At the DFT-LDA level, a two-dimensional structure of SnSiS2Se2 (remark: doubtful: the cell and its end members may not have kept one structure) shows an enthalpy of mixing from the two-dimensional end members SiSSe and SnSSe of the same structure type of 43.38 meV atom⁻¹.